First-principles data

When the (100) face of B2NP (Pmn21, No. 31) (10.0 Å film) is calculated with r2SCAN+D3(BJ)-ATM, the E_vac − E_CBM is 4.0 eV.
When the (10-10) face of Br2ClCs3 (P-3m1, No. 164) (17.4 Å film) is calculated with vdW-DF3-opt2, the E_vac − E_CBM is 1.6 eV.
When a sheet of Sn3PtS8 (R-3m) (1 layer) is calculated with LAK, the E_vac − E_CBM is 4.9 eV.
When the (10-10) face of ordered Sc0.5Ga0.5N (R-3m, No. 166) (5.4 Å film) is calculated with rVV10, the E_vac − E_CBM is 2.9 eV.